Computed values

Task: estimate the HSE06-D3//r²SCAN+rVV10 result for adsorption structure of MoOCl₄ on dehydrated a-SiO₂ bearing 1.4 free OH nm⁻² and strained, surface-exposed silicon atoms (molecular adsorption, coverage 0.69 nm⁻²) (remark: the same calculation in r2SCAN+rVV10 missed its lab check; one small patch, and a learned potential made the glass; the surface is metastable, as it has a lower form; at best metastable, as a reacted form is lower in r2SCAN+rVV10).
Answer: adsorption energy, negative when adsorption is favourable -0.93 eV

Task: estimate the RPA@PBEsol//r²SCAN+rVV10 result for BCl₃ on mono-Cl-terminated Si(100)-(2×1), both dimer atoms carrying one Cl each (molecular adsorption, coverage 0.85 nm⁻²) (remark: not checked against measurements).
Answer: adsorption energy, negative when adsorption is favourable -0.20 eV